Simulation summary

## rocksalt NTi, dilute-limit W incorporation
r²SCAN results
E_sol(W_Ti): 0.89 eV
E_sol(W_Ti) at the solubility limit: 0.89 eV
change in supercell volume on replacing one titanium atom with tungsten: 1.1 Å^3
W–vacancy binding energy for W on the Ti site: 0.23 eV